DFT results

Crystal, System, Theory, Remark, Result
O vacancy decorated with 2 H atoms near the amorphous Al₂O₃/amorphous InGaZn₄O₇ interface, at a depth of 1.9 Å in amorphous Al₂O₃ from interface 1, r2SCAN, one site in one model; one charge is only metastable; the same calculation in HSE06 missed its lab check, "trap energy E_T − E_V for the +2/0 transition, with respect to the a-InGaZn₄O₇ valence band 2.38 eV"
hydrogen interstitial near the heterointerface of an amorphous HfO₂ film on amorphous InGaZn₄O₇, "distance to interface 1 = 2.7 Å, in a-HfO₂, CN(O) = 1 at q = +1, CN(Ga) = 1 and CN(Zn) = 1 at q = -1", HISS, one site in one model; one charge is only metastable; its depth differs with its charge; the same calculation in HSE06 missed its lab check, "trap energy E_T − E_V for the +1/-1 transition, with respect to the a-InGaZn₄O₇ valence band 4.13 eV"